Calculated properties

formula; space group; functional; mean distance from the Cs site to its 11 nearest neighbours [Å]
CsH2N; P2_1/m; PBEsol; 3.188